Calculated properties

Formula & Space group & Functional & Remark & Formation energy [eV/atom] \\
\hline
CuIr₂Sc₃ & Cmmm & vdW-DF-cx & doubtful: it includes the strain energy of another functional's geometry & -0.8 \\
MgZn4Se4Te & Imm2 & WC & - & -0.7 \\
Al₂N₂RuTi₃ & P3m1 & r²SCAN & - & -0.9 \\
Cd2Hg3S5 & R3m & GGA-PBEsol & - & -0.4 \\
SrIr2As2 & I4/mmm & MS2 & doubtful: it includes the strain energy of another functional's geometry & -0.6 \\
Cs₂F₂H₄KNa₃ & C2 & GGA-PBEsol & - & -1.0 \\
CaCoMnP₂ & I4̄m2 & GGA-PBEsol & - & -1.0 \\
AlAs₂Bi₂In₃ & P3m1 & PET-OMat-S (machine-learned potential) & - & -0.1 \\
Cd₂Hg₂Se₃Te & Pm & SevenNet-l3i5 (machine-learned potential) & - & -0.4 \\
IrPZr & P6̄2m & PET-MAD-S 1.6 (machine-learned potential) & - & -1.2 \\
Pb₆S₅Te & C2/m & SevenNet-0 (machine-learned potential) & - & -0.5 \\
HfSiTi & P4/nmm & r²SCAN & - & -0.8 \\
AgFGeSe & P4/nmm & N12 & - & -0.7 \\
Nb3Au & Pm-3n & GGA-PBEsol & - & -0.1 \\
Zr3Se3S2Te & P1 & r²SCAN & doubtful: it includes the strain energy of another functional's geometry & -1.6 \\
Hg3Zn2Al & Cmmm & r²SCAN & - & 0.2 \\
Ti3Pt2Si & P4/mmm & r2SCAN+SOC & - & -0.8 \\
N₃NbTaV & P6̄ & SevenNet-0 (machine-learned potential) & - & -0.9 \\
Ba₂Cl₆CsNa & R3 & BLYP & - & -2.5 \\
CNZr₃ & R3̄ & r²SCAN & - & -1.2 \\
AlAu₂SnSr & Imm2 & PET-OMat-S (machine-learned potential) & - & -0.6 \\
Mg3ZnTe4 & I-42m & HSE & doubtful: it includes the strain energy of another functional's geometry & -0.9 \\
Cu₂GaIr & P4/mmm & AM05 & doubtful: it includes the strain energy of another functional's geometry & -0.2 \\
LaP₂Pt₂Sr & P3̄m1 & vdW-DF2 & doubtful: it includes the strain energy of another functional's geometry & -1.2 \\